Crystal, Symmetry, Theory, Energy of formation [eV/atom]
Ta2NbS4, Pm, r2SCAN, -1.2
Be2Si2P3Bi, C2, r2SCAN, -0.2